{"formula": "intermetallic NaMnBi", "sg": "P4/nmm", "case": "(110)-plane biaxial strain: -0.75%", "xc": "DFT (r2SCAN)", "remark": "doubtful", "shortest bond length from Na to its first coordination sphere [Å]": 3.259, "largest Na–ligand distance in the first coordination shell [Å]": 3.439}
{"formula": "sodium beryllium oxide (Na2Be2O3)", "sg": "P2_1/c", "xc": "DFT (PBEsol)", "shortest bond length from Na to its first coordination sphere [Å]": 2.194, "largest Na–ligand distance in the first coordination shell [Å]": 2.311}
{"formula": "Na2CO3", "sg": "C2/m", "xc": "DFT (r2SCAN)", "shortest bond length from Na to its first coordination sphere [Å]": 2.267, "largest Na–ligand distance in the first coordination shell [Å]": 3.196}
{"formula": "sodium chromium selenide (NaCrSe2)", "sg": "C2/m", "xc": "DFT (PBE)", "remark": "not the ground state", "shortest bond length from Na to its first coordination sphere [Å]": 2.994, "largest Na–ligand distance in the first coordination shell [Å]": 2.996}
{"formula": "hexagonal antiperovskite NaBa3N", "case": "under +3% shear between [0001] and [1-100]", "xc": "DFT (r2SCAN)", "remark": "doubtful: the cell may not be fully relaxed", "shortest bond length from Na to its first coordination sphere [Å]": 4.267, "largest Na–ligand distance in the first coordination shell [Å]": 4.604}